Simulation summary

With r²SCAN+rVV10, we obtain for Na2SiC2O4F6 (space group P-3m1) a calculated electronic band gap of 6.4 eV.
With r2SCAN, we obtain for LiSc2Ag (space group F-43m) a calculated electronic band gap of 0.0 eV.